First-principles data

Compound, Case, Functional, Remark, Effective correlation energy U_eff at charge state 0 [eV]
C on Si's site near the interface of SiO2 on 4H-SiC(1-100), "0.3 Å into the amorphous SiO2 from interface 1, at a site bonded to 1 C + 3 O", HISS, one site in one model; involves a charge that breaks a bond of the interface's own; the same calculation in HSE06 missed its lab check, 4.66